mBEEF predicts that ZnBeTe2 [Pmc2_1] has a harmonic mean of the directional hole effective masses of 0.368 m0. r2SCAN gives In3Ga3NP4As [P1] a harmonic mean of the directional hole effective masses of 0.255 m0 and a formation energy referenced to the R3 phases of In6NP4As and Ga6NP4As of -12.82 meV per atom. PBEsol predicts that Pb5S3Se2 [C2/m] (remark: doubtful) has a harmonic mean of the directional hole effective masses of 0.115 m0. r2SCAN gives a 2D sheet of ZrHf2S3Se3 [P31m] (thickness 1 layer) a harmonic mean of the directional hole effective masses of 0.225 m0. r2SCAN gives AlGa4InN6 [P3] a harmonic mean of the directional hole effective masses of 0.464 m0. mBJ gives NbTaSc2O8 [Immm] a harmonic mean of the directional hole effective masses of 2.304 m0. r2SCAN predicts that Pb6STe5 [P-3m1] has a harmonic mean of the directional hole effective masses of 0.141 m0. rVV10 predicts that a 2D sheet of ZrHfS2Se2 [Cm] (3-layer) has a harmonic mean of the directional hole effective masses of 0.224 m0. WC predicts that Ag3LiCl4 [I-42m] has a harmonic mean of the directional hole effective masses of 1.354 m0. r2SCAN+D3(BJ)-ATM predicts that MgSi2O5 [Cmcm] has a harmonic mean of the directional hole effective masses of 2.777 m0. mBEEF predicts that AlGa4P4As [I-4m2] has a harmonic mean of the directional hole effective masses of 0.266 m0. r2SCAN+rVV10 predicts that BaSbAsO6 [P312] (remark: doubtful) has a harmonic mean of the directional hole effective masses of 3.079 m0. r2SCAN+D3(BJ) predicts that Al2TeSeS3 [Cm] has a harmonic mean of the directional hole effective masses of 0.374 m0. HSE06 predicts that Al2Cu2Se2TeS [P1] has a harmonic mean of the directional hole effective masses of 0.420 m0. AK13 predicts that Bi2ZnSrCa [Cmc2_1] has a harmonic mean of the directional hole effective masses of 0.182 m0. r2SCAN gives zinc metastannate (ZnSnO3) [Pnc2] a harmonic mean of the directional hole effective masses of 1.575 m0. r2SCAN+D3(BJ) gives HfSeHBr [R3m] a harmonic mean of the directional hole effective masses of 0.716 m0. OFR2 predicts that Cd3Al2GaAs3Se3 [Cm] has a harmonic mean of the directional hole effective masses of 0.196 m0 and a formation energy referenced to the R3m phases of CdAlAsSe and CdGaAsSe of 0.756 meV per atom. TASK gives Zn2CdSeTe2 [I-4m2] a harmonic mean of the directional hole effective masses of 0.292 m0. PBEsol predicts that LuY3Ca2O8 [Cm] (remark: doubtful) has a harmonic mean of the directional hole effective masses of 1.396 m0. PBEsol predicts that CuMgP [F-43m] has a harmonic mean of the directional hole effective masses of 0.214 m0, a G_VRH of 41.28 GPa, an E_VRH of 107.1 GPa, a C11 of 141.9 GPa and a C12 of 61.18 GPa. PBEsol predicts that AcCuTeO6 [P312] (remark: doubtful) has a harmonic mean of the directional hole effective masses of 4.416 m0. EV93 gives PdSe6I2 [P-1] (remark: doubtful) a harmonic mean of the directional hole effective masses of 1.272 m0. MS1 predicts that AuBa2P [Fm-3m] has a harmonic mean of the directional hole effective masses of 0.255 m0. PBEsol gives YSc2Ag3S6 [P31m] a harmonic mean of the directional hole effective masses of 0.701 m0, a G_VRH of 23.49 GPa, an E_VRH of 63.79 GPa, a highest Gamma-point phonon wavenumber of the calculated cell of 346.5 cm-1, a formation energy referenced to the P3m1 phases of YAgS2 and ScAgS2 of 2.271 meV per atom and a νH of 0.358. rev-vdW-DF2 predicts that NbSe2Cl2 [P-1] has a harmonic mean of the directional hole effective masses of 1.981 m0. HSEsol gives Ba2Sr2SeTe3 [Cmmm] a harmonic mean of the directional hole effective masses of 0.399 m0. r2SCAN gives LuHOSe [P2_1/m] (remark: doubtful) a harmonic mean of the directional hole effective masses of 0.769 m0. r2SCAN predicts that CsLiCdTe2 [I-4m2] has a harmonic mean of the directional hole effective masses of 0.536 m0, a G_VRH of 11.96 GPa, an E_VRH of 29.81 GPa, a C11 of 44.21 GPa, a C12 of 7.26 GPa and a C13 of 11.54 GPa. HSE06+D3(BJ) predicts that Se5S3 [P1] (remark: doubtful) has a harmonic mean of the directional hole effective masses of 0.342 m0. TASK gives strontium arsenide (Sr3As2) [P-3m1] a harmonic mean of the directional hole effective masses of 0.490 m0. BLYP gives Cd2ZnPbSSe3 [Pm] (remark: doubtful) a harmonic mean of the directional hole effective masses of 0.873 m0.